a stack of MoSe2, MoSe2 and WSe2 (bottom to top) in AbA BaB AcA stacking, sites lettered from the bottom, anions in capitals, strained to a common lattice by rev-vdW-DF2 (remark: not checked against measurements) -> lattice constant 3.296 Å, interlayer binding energy (per interface) 22.71 meV/Å², electrostatic potential step (vacuum above minus below) -12.9 mV, out-of-plane 2D polarization (positive upward) -0.114 pC/m
Co(CH3NC(CH2)NCH3)(Me-amd) adsorbed on Si-terminated CoSi2(111), Me-amd: N,N'-dimethylacetamidinate by rev-vdW-DF2 -> net Bader charge on the adsorbate -1.81 e, work function change on adsorption (one adsorbate per 1.49 nm²) -1.50 eV, highest harmonic wavenumber of the adsorbate 3172 cm-1
6-cation-layer α-Al₂O₃(112̄0) slab (corundum, R3̄c) in vacuum, Miller indices referred to a 4.8 × 4.8 × 13.0 Å cell, 2 NH₃ adsorbed per 36 Å² surface cell on each side by one-shot HSE06 on r²SCAN+rVV10 orbitals and geometries (remark: not checked against measurements; the lowest empty level may be a vacuum state; sensitive to the arrangement of H; the k-mesh can miss a band edge) -> electron affinity (mean of both faces) 0.58 eV, computed band gap (counting any surface states) 5.19 eV
low-density a-InGaZnO₄ (ρ = 5.24 g/cm³), O atom (bonded to 1 Ga and 2 Zn at 1.82 to 1.88 Å), pristine, quenched model 1 by HSE06 on r²SCAN geometries (remark: such values missed their lab check; a learned potential made the glass) -> quadrupole coupling C_Q of ¹⁷O 4.98 MHz